Computed values

We ran LDA on Lu2GaAlO6 (C2/m) and found that its density is 8.576 g/cm³, its mean distance to the nearest neighbour is 1.954 Å, its lattice constant a is 11.27 Å, its lattice constant b is 3.120 Å, its lattice constant c is 5.987 Å and its β of the conventional cell is 92.95 °.
When a 2D form of ZrNBr (in-plane ε_xx = ε_yy = +2%) is calculated with RPBE, the ionization potential is 6.40 eV.
When Cd3ZnSn2O8 (cadmium zinc tin oxide) (Pm) is calculated with PBEsol, the computed smallest direct gap is 0.557 eV.
When GeSi3 (P-4m2) is calculated with WC, the volume is 21.0 Å³/atom.